Calculated properties

* NaLuZr2O6 (space group #225): MACE-MPA-0 (machine-learned potential) lowest zone-center optical phonon frequency (negative if imaginary) -329.1 cm-1
* Ti4Ir7Ge6 (space group #229), using the Ti4Co7Ge6 cell parameters: PW91 density of states within about 0.4 eV of the Fermi energy 0.458 states/eV per atom
* layered LiCoO2 (space group #166), (11-20) in-plane biaxial strain of -0.5%: GLLB-SC (remark: doubtful) m_h* (harmonic average over directions) 4.045 m0
* WFeCo2P2 (space group #26): MACE-MPA-0 (machine-learned potential) E_form -0.49 eV per atom
* LiGaSTe (space group #160): PET-MAD-S 1.6+D3(BJ) (machine-learned potential) (remark: without LO-TO splitting) ω_max(Γ) 412 cm-1
* Ba2LaTaO6 (space group #12), (001) in-plane biaxial strain of -2%: DFT-PBEsol strain energy 7.537 meV per atom, mean in-plane stress (negative in compression) -3.683 GPa
* BaWF6 (space group #225): DFT-PBE calculated density 3.737 g/cm³, average distance from each atom to its closest neighbor 2.059 Å, a-axis length 9.179 Å, ⟨d⟩ from the W site to its 6 NNs 1.980 Å
* 1T-TiSe2, (0001) in-plane biaxial strain of -2.4%: LDA+SOC density of states within about 0.2 eV of the Fermi energy 0.345 states/eV per atom, mean carrier speed at the Fermi energy 4.617 10⁵ m/s
* Pb2ZrSnO6 (space group Amm2), +2% biaxial strain in the (001) plane: DFT-PBEsol atomic volume 14.4 Å³ per atom
* Li3Al2Bi2 (space group #12): LAK (remark: doubtful: it includes the strain energy of another functional's geometry) E_form -0.14 eV per atom
* HfSSe, sheet, -0.5% biaxial strain in its plane: HSE06@PBE computed E_gap 1.45 eV
* HfTi2Nb2N5 (space group R-3m), +2.4% uniaxial strain along [11-20]: PET-MAD-S 1.6 (machine-learned potential) strain energy 4.666 meV per atom, longitudinal stress in uniaxial tension (+) or compression (−) 5.995 GPa
* Mo (space group #229): CHGNet 0.3.0 (machine-learned potential) K_0 292 GPa [lab value: bulk modulus 273 GPa (bcc, 298 K)]
* SmLa (space group #166): DFT-PBEsol calculated density 7.204 g/cm³, average distance from each atom to its closest neighbor 3.608 Å, a-axis length 3.608 Å, unit-cell parameter c 17.75 Å, shortest distance between samarium and a neighbouring atom 3.608 Å
* Ga4PN3 (space group #215), (111) in-plane biaxial strain of +2%: DFT (LDA) computed E_gap 0.00 eV
* GaAlSb2 (space group Ima2): MACE-MPA-0 (machine-learned potential) E_form -0.17 eV per atom